Calculated properties

According to r2SCANh, LaPaSe4 [R-3m] has a total magnetic moment per atom of 0.0 μB/atom. At the r2SCAN meta-GGA level, Ca2LaN [R-3m] shows an E_form of -0.7 eV atom⁻¹.